{"compound": "amorphous InGaO_x (In/Ga = 1/2)", "system": "Ga atom (bonded to 5 O; to 4 O without the defect; 2.42 Å from the defect) at interstitial H (charge +1; as a hydroxyl; nearest metals Ga at 2.4 Å, In at 2.6 Å, Ga at 3.1 Å, Ga at 3.2 Å and In at 3.2 Å)", "method": "HSE06 on r2SCAN geometries", "remark": "such values missed their lab check; a learned potential made the glass; includes a lasting rearrangement of the glass", "C_Q(⁷¹Ga) [MHz]": -12.4}
{"compound": "amorphous InGaO_x (In/Ga = 1/5)", "system": "Ga atom (bonded to 4 O at 1.84 to 1.88 Å) (the higher in coupling of 2 such), quenched sample no. 8, free of defects", "method": "r2SCAN meta-GGA", "remark": "such values missed their lab check; a learned potential made the glass", "C_Q(⁷¹Ga) [MHz]": 10.8, "η_Q": 0.75}
{"compound": "amorphous Ga-Zn oxide (Ga:Zn = 5:1)", "system": "Ga atom (bonded to 4 O; to 5 O without the defect; 2.13 Å from the defect) at an O vacancy with one H 2.4 Å away (charge -1; as H on metal; the missing O was bonded to 2 Ga and 1 Zn; the metals nearest to the vacant site are Ga at 1.5 Å, Zn at 1.7 Å, Ga at 2.1 Å, Ga at 2.6 Å and Ga at 2.9 Å)", "method": "r2SCAN meta-GGA", "remark": "such values missed their lab check; a learned potential made the glass; metals trap two of the electrons", "C_Q(⁷¹Ga) [MHz]": -24.7, "η_Q": 0.78}